According to HSE, CoNi₅Si₃ [No. 119] has a ΔH_f of -0.3 eV per atom.